Computed values

Calculations on CdThV2O8 [I-4m2] with r²SCAN+rVV10 yield an E_f of -2.84 eV per atom. With GGA-PBE, we obtain for Heusler Ni2MnSb [Fm-3m] an E_f of -0.09 eV per atom. With r²SCAN+D4, we obtain for (S2Cl3)2(SO4) [C2] an E_f of -0.49 eV per atom. Calculations on pseudobrookite-type FeTi2O5 with r²SCAN+U yield an E_f of -2.86 eV per atom. Calculations on MgNiP [Pnma] (ISPIN = 1) with r²SCAN yield an E_f of -0.65 eV per atom. With r²SCAN, we obtain for PtInGa [P4/nmm] an E_f of -0.60 eV per atom. With r²SCAN+D4, we obtain for P2S16 [P1] an E_f of -0.01 eV per atom. With r²SCAN+rVV10, we obtain for Li2MnVO4 [Imma] an E_f of -2.39 eV per atom.